Simulation summary

At the optB88-vdW//rev-vdW-DF2 level, the reaction TiI* → Ti* + I* on Al-terminated γ-TiAl(110) precovered with 17.5 Al per nm² (1.37 nm² cell) (remark: this method puts whole depositions too far uphill) shows a surface reaction energy ΔE, each adsorbate in its own cell of 0.67 eV.
According to ωB97M-V/C-PCM//B3LYP-D4, aqueous-phase rupture of the Zr–O linkage in Zr(OH)3-OZr(OH)3, a cluster mimicking ZrO2, by a pair of HF molecules (3 further explicit waters, etchant at 1 mol/L, its parts already together, a path on which the metal first binds the new group) (remark: this method missed its lab check; the vibrations don't confirm a saddle; includes the metal's uptake of water; the metal may hold too few waters; forms with a further bridge, which can be much lower, were left out) has a G_rel of the 2nd TS (H transfer, 25 °C, reference: reactants at infinite separation) of -149.1 kJ mol⁻¹.
At the HSE06 level, a complex of Si-site vanadium and Si-site Sc in 4H-SiC (4H polytype, charge -1, spin 1/2, on the quasi-cubic site of Si and the quasi-cubic site of Si, about C1 symmetry, nucleus: V with 4 C at 1.88 to 2.00 Å, part of the defect and with the most spin) (remark: not checked against measurements) shows a vanadium-51 quadrupolar coupling C_Q of -4.62 MHz and an EFG asymmetry parameter η of 0.42.
At the HSE06 level, a complex of O-site N and Ga-site Ge in beta-Ga2O3 [C2/m] (charge +1, spin 1/2, on the Ga site with 4 O at a mean 1.84 Å and the O site with 3 Ga at a mean 1.87 Å, about C1 symmetry, nucleus: Ge with 3 O at 1.76 to 1.77 Å and 1 N at 1.83 Å, part of the defect, 1.83 Å from the atom with the most spin) (remark: the isotropic part lacks core polarization) shows an isotropic ⁷³Ge hyperfine constant of 20.6 MHz and an anisotropic ⁷³Ge hyperfine coupling constant b (A∥ = a + 2b) of 0.52 MHz.
According to harmonic transition-state theory on rev-vdW-DF2, the reaction Ru(dmbd)(CO)3* → Ru(dmbd)(CO)2* + CO* on Ru(10-15) precovered with 1.2 dmbd per nm² (1.69 nm² cell, dmbd: 2,3-dimethylbutadiene) (remark: this method missed its lab check on clean surfaces' barriers; an adsorbed state may be short-lived; only an estimate, as no saddle converged; may be too fast, as any rise to the separated fragments isn't counted) has a log10 of the forward rate constant in s⁻¹ at 200 °C of 7.9, a log10 of the forward rate constant in s⁻¹ at 300 °C of 8.6 and a log10 of the forward rate constant in s⁻¹ at 400 °C of 9.0.
According to r2SCAN+rVV10, the reaction B-N + HBr → B-Br + H-N of one molecule with one B-N bond in amorphous SiBCN with 8 at.% H (Si28B24N54C8H10 model) (at one 1.43 Å bond picked as typical, with the attacked B bonded to 2 N and 1 C, and the leaving N to 2 B and 1 Si at angles of 107° and 120° to the bond, with the molecule beside it, before it reacts) (remark: the glass is a bond-switching model) has an attacked-B Bader charge of 2.12 e, a net atomic charge of the leaving N from Bader analysis of -2.24 e, a partial charge (Bader) on the molecule's Br of -0.38 e and a net atomic charge of the transferred H from Bader analysis of 0.28 e.
At the HSE06 level, B-site Mn in c-BN (charge +2, spin 1, about Td symmetry, nucleus: B with 4 N at 1.54 to 1.58 Å, 2.63 Å from the atom with the most spin, mean of 12 alike) (remark: in a test radical the isotropic part was over 25% off the all-electron value) shows a ¹¹B Fermi contact term A_iso of 7.22 MHz and a b(¹¹B) (A∥ = a + 2b) of 1.76 MHz.
According to r2SCAN, a single germanium vacancy near the boundary between SiO2 and (110) Si0.75Ge0.25 pseudomorphically strained to silicon (2.8 Å into the Si0.75Ge0.25 from interface 1, at a site bonded to 4 Si) (remark: one site in one model; a metastable level in HSE06; the defect moves or rebonds away from this site; a nearby site is lower; a lower state of another sort isn't counted; its rebonding leaves an atom further out short of a bond; not converged with the cell's size; the same calculation in HSE06 missed its lab check) has a trap energy E_T − E_V for the -2/-3 transition, with respect to the Si0.75Ge0.25 valence band of 0.39 eV.
At the B2GP-PLYP-D3(BJ)//ωB97X-D3(BJ) level, the gas-phase dissociation CoCp(vtms) → CoCp + SiMe3(vinyl) (vtms: vinyltrimethylsilane) (remark: not checked against measurements; spin-contaminated) shows a BDE(0 K) of 1.50 eV.
According to optB88-vdW on rev-vdW-DF2 geometries, an ordered monolayer of the thiol C11H25NS (R-SH → RS* + ½ H2, R = 11-aminoundecyl) on bare W(110) (3.54 molecules per nm², 1 per cell) (remark: this kind of calculation missed its lab check; such changes were mostly too negative; noisy by about 0.05 eV) has a WF shift vs. uncoated substrate of -2.49 eV.
According to HSE06 ΔSCF on r2SCAN geometries, C on O's site next to La on Hf's site in monoclinic HfO2 [P21/c] (charge -1, on the O site with 4 Hf at 2.14 to 2.25 Å, atom: C with 1 O at 1.58 Å, 3 Hf at 2.09 to 2.34 Å and 1 La at 2.45 Å, part of the defect) (remark: such values missed their lab check) has a ΔE_B(C 1s) relative to C_i (q = +4) of -9.76 eV.
According to HSE06 on r2SCAN geometries, an O atom (neighbours Zn at 1.95 Å (which has 4 O), In at 2.07 Å (5 O), In at 2.13 Å (5 O); 3.56 Å from the defect) at an O vacancy (charge 0; the missing O was bonded to 1 In and 3 Zn; nearest metals In at 1.5 Å, Zn at 1.9 Å, Zn at 2.2 Å, Zn at 2.9 Å and Zn at 3.3 Å) in amorphous ternary oxide containing indium and zinc in a mole ratio of 1 to 1 (remark: such values missed their lab check; a learned potential made the glass) has a C_Q (e²qQ/h) of ¹⁷O of 5.47 MHz and an EFG asymmetry parameter η of 0.62.
At the PBEsol level, In at an interstitial site in cubic Sc2O3 [Ia-3] (in the lowest form on its migration path) (remark: a rival form or path lies close; not checked against measurements) shows a minimum principal component of the elastic dipole tensor, charge state +1, Fermi level at the valence band maximum (positive for expansion) of 19.1 eV, an elastic dipole P_mid (intermediate eigenvalue, positive for outward expansion of the crystal), charge +1, E_F = VBM of 19.1 eV and an elastic dipole tensor, max. principal value (q = +1, E_F at VBM, > 0 for expansion) of 21.5 eV.
According to r2SCAN, tetragonal (P42/nmc) Hf0.75Zr0.25O2 doped with 6.25 at.% Si (cation basis) (stress-free, one quasi-random Hf23Zr7Si2O64 cell) (remark: the same calculation in r2SCAN+rVV10 missed its lab check; the tetragonal cell is distorted, and is tetragonal only on average; the cell is held, and may deform if free) has a mean static dielectric constant at fixed strain of 43.3, a lowest principal static dielectric constant at constant strain of 19.7, an intermediate principal static κ at fixed strain of 47.4 and a largest eigenvalue of the static dielectric tensor at fixed strain of 62.9.
At the harmonic transition-state theory on r2SCAN+rVV10//rev-vdW-DF2 level, SiCl3OC(CH3)(CHC(CH3)(O))(ads) → acac(ads) + SiCl3(ads) on ScSi(010) with Sc/Si termination (axes c < a < b) (acac: acetylacetonate) (remark: the same calculation in rev-vdW-DF2 missed its lab check on barriers; a lower, chelated state may have been missed; the path may rise further; it probably has a faster way to split; only an estimate, as no saddle converged) shows a log10 of the forward rate constant in s⁻¹ at 200 °C of 11.4, a log10 of the forward rate constant in s⁻¹ at 300 °C of 11.5 and a log10 of the forward rate constant in s⁻¹ at 400 °C of 11.6.
According to r2SCAN on HSE06 geometries, Si-site Tc in beta-Si3N4 (charge +2, spin 1/2, about Cs symmetry, nucleus: N with 2 Si at 1.78 to 1.79 Å and 1 Tc at 1.83 Å, 1.83 Å from the atom with the most spin) (remark: in a test radical the isotropic part was over 25% off the all-electron value) has a ¹⁴N Fermi contact hyperfine constant of -2.36 MHz and a dipolar hyperfine coupling T of ¹⁴N (A∥ = A_iso + 2T) of 2.31 MHz.
According to HSE06, O interstitial near the SiO2–Si(110) interface (3.2 Å into the amorphous SiO2 from interface 1, bonded to 2 Si at charge 0, bonded to 1 H + 1 Si at charge -2) (remark: one site in one model; its rebonding leaves an atom further out short of a bond) has a net magnetic moment (spin only) in charge state -1 of 1 Bohr magnetons, a nearest-neighbor distance of the O atom, to H, charge state -1 of 1.358 Å, an IAO-based partial atomic charge on O at total charge -1 of -0.96 e and a maximum on-site spin moment from Hirshfeld partitioning, on Si, charge state -1 of 0.52 Bohr magnetons.
At the r2SCAN+rVV10 level, the band of the symmetric Mo-F stretch of F bonded to three Mo (one mode per cell) at the reacting site before the step F* + BF2* → BF3 (earlier: BF3 dissociates at its bond to F) on pristine Mo(110) slab (1.1 nm² cell) (remark: not checked against measurements) shows a per-cell infrared absorption intensity for light polarized normal to the surface of 2.1 km/mol.
At the PBEsol ΔSCF on r2SCAN+rVV10 geometries level, a surface N atom (bonded to 2 H and Al, and to Mg of the adsorbate; donating an H bond to N; level with the adsorbate-free surface's top heavy atom) beside the adsorbed product of the step N-H* + MgCp2 → N-Mg(C5H5)* + CpH on (10-10) surface of AlN with one NH2 group bound to each outermost aluminum atom and one hydrogen atom to each outermost nitrogen atom (coverage 1.08 per nm²) (remark: its lab check passed, but had no case like this; the product may have lower forms) shows a N 1s BE (vs. E_vac of the adsorbate-free surface, one-point calibration to experiment) of 402.36 eV and a N 1s binding energy shift relative to the substrate peak of 1.42 eV.
According to binary-encounter-Bethe (BEB) theory on Hartree-Fock orbitals with an ωB97M-V threshold, gaseous Zn(SH) (name: (sulfanyl)zinc) (remark: this method missed its lab check) has a maximum total electron-impact ionization cross section of 7.45 Å².
At the PBEsol level, B-doped anatase TiO2 with 1 B on the Ti sublattice and 1 H at interstitial sites per 16 f.u. (lowest arrangement found, stress-free, space group P1, the ideal anatase cell's axes a ≤ b) (remark: not checked against measurements; includes local shifts around the defects) shows an average polar displacement of Ti along a of 0.007 Å, an average polar shift of Ti in the b direction of 0.010 Å, a mean polar displacement Δ_Ti along c of 0.006 Å and a polarization estimated from nominal ionic charges of 12.9 μC/cm2.
According to optB88-vdW//rev-vdW-DF2, the elementary step HfBr4(ads) + SiCl3(ads) → HfBr3(ads) + SiBrCl3(ads) on Si-terminated HfSi(210) (b < c < a axis setting) (remark: this method puts whole depositions too far uphill) has a surface reaction energy ΔE, each adsorbate in its own cell of 2.21 eV.
At the harmonic transition-state theory on optB88-vdW//rev-vdW-DF2 level, the surface reaction Co(CH2CCH2)(CO)2_ads → Co(CH2CCH2)(CO)_ads + CO_ads over Co(0001) (remark: the same calculation in rev-vdW-DF2 missed its lab check on barriers; the saddle has no imaginary mode on a rigid slab; an earlier saddle may be higher) shows a log10 of the forward rate constant in s⁻¹ at 200 °C of 12.8, a log10 of the forward rate constant in s⁻¹ at 300 °C of 12.8, a log10 of the forward rate constant in s⁻¹ at 400 °C of 12.9 and a log10 of the reverse rate coefficient in s⁻¹ per surface site at 300 °C, for unit coverages of the reacting species of 10.0.
At the r2SCAN+rVV10 level, an O atom (bonded to H and C; donating an H bond to S) of intact adsorbed acetic acid on bare zinc-blende ZnS(110) (coverage 0.82 per nm²) shows an O–H bond length of 0.99 Å, an O–C bond length of 1.32 Å, a H···acceptor distance of the hydrogen bond donated to S of 2.31 Å and a height along the surface normal, measured from the adsorbate-free slab's topmost heavy atom of 2.6 Å.
At the rev-vdW-DF2 level, a parallel bilayer of GaSe-type AlSe on GaSe in AbbA BccB stacking (sites lettered from the bottom, anions in capitals, strained to a common lattice) (remark: not checked against measurements) shows an electrostatic potential jump from the vacuum below to the vacuum above of 23.3 mV, an in-plane rigid-layer mode frequency of 14.1 cm^-1 and a layer-breathing phonon frequency with the layers treated as rigid of 27.4 cm^-1.
According to binary-encounter-Bethe (BEB) theory on Hartree-Fock orbitals with an ωB97M-V threshold, gaseous Te(tBu) (name: (tert-butyl)tellurium) (remark: this method missed its lab check) has a maximum total electron-impact ionization cross section of 15.9 Å².
At the PBEsol on HSE06 geometries level, a complex of O-site F and Al-site Ca in α-Al2O3 (charge +2, spin 1, about C1 symmetry, nucleus: Al with 6 O at 1.80 to 2.15 Å, 2.15 Å from the atom with the most spin) shows an e²qQ/h of ²⁷Al of -7.04 MHz and a ∫(ρ↑ − ρ↓) dV over the atom's Voronoi cell of -0.002 electrons.
According to RPBE, a Si dangling bond back-bonded to three Si atoms near the HfO2/Si(001) interface (0.7 Å into the Si from interface 2, the lower (001) face of Si against HfO2, total charge 0, reaction: Si• + H2S → Si-SH + H) (remark: one path at one site in one model; a route with other bond changes is lower; the released atom ends up bonded, not free; not checked against measurements) has a reverse barrier of 1.01 eV.
According to binary-encounter-Bethe (BEB) theory on Hartree-Fock orbitals with an ωB97M-V threshold, gaseous NiCl2(C2H4) (name: dichloro(ethylene)nickel) (remark: not checked against measurements) has an electron-impact total ionization cross section (TICS) at 12 eV of 0.179 Å².
At the r2SCAN+rVV10 level, a shorted capacitor of polar (Pca21) HfO2 (001) between W(110) electrodes (8 cation planes thick, bcc W strained to fit the film, abrupt single-domain model, polarization counted from cubic fluorite, with 1/2 O removed for each outermost cation at its top interface, polarized away from the top interface, planes counted from the interface that the polarization points away from) (remark: not checked against measurements) shows a DOS at the Fermi level in cation layer 1 of 0.24 per eV per cation, a DOS at the Fermi level in cation layer 2 of 0.0098 per eV per cation, a DOS at the Fermi level in cation layer 3 of 0.00054 per eV per cation, a DOS at the Fermi level in cation layer 4 of 4.9e-05 per eV per cation, a DOS at the Fermi level in cation layer 5 of 5.7e-05 per eV per cation and a DOS at the Fermi level in cation layer 6 of 0.00063 per eV per cation.
According to rev-vdW-DF2//r2SCAN+rVV10, the etch step COF2(g) → COF (on 1 P) + F (on 1 Ga) (COF2 breaking its C-F bond) on bare GaP(110) (1.25 nm² cell) (remark: not checked against measurements; the path starts from an adduct; the saddle covers only a later part of the step; the saddle covers only part of the step) has a reverse barrier of 0.57 eV.
At the r2SCAN+rVV10 level, the reaction Zr* + 4 F* + 2 H2O(g) → Zr vacancy + ZrF2(OH)2(g) + 2 HF(g) at a top Zr atom (originally bonded to 6 F; already out on the surface, 6.4 Å from its lattice site) on fluorinated monoclinic ZrO2(-111), with 18.0 F per nm² (in a rebuilt form of the surface, 1.33 nm² cell) (remark: this method missed its lab check on which materials etch; the surface has many rebuilt forms, and lower ones may exist; the surface is metastable, as it has a lower form) shows an overall reaction energy per atom removed of 3.62 eV.